Computed values

We ran DFT (r2SCAN) on an ordered alloy with Si substituting for 1 of 8 Al atoms in AlN (P6_3mc) (wurtzite structure, neutral Al7SiN8 cell of symmetry P3m1, in tension along [0001], other stresses relaxed) (remark: run without spin, though a magnetic state lies lower at the highest stress) and found that its relative change in volume ΔV/V0 under 13.8% tensile strain is 9.6 % and its relative change in volume ΔV/V0 under 15% tensile strain is 11.0 %.